Calculated properties

According to HSE06 ΔSCF on r2SCAN geometries, a Zn atom (neighbours O at 1.90, 1.91, 1.92 and 2.21 Å; nearest metal Zn at 2.91 Å) in reduced-density amorphous InGaZnO4 (ρ = 4.75 g cm⁻³) (defect-free quenched configuration #2) (remark: not checked against measurements; a learned potential made the glass) has a Zn 2p XPS binding energy shift vs. the mean over Zn atoms in the defect-free film of -0.24 eV.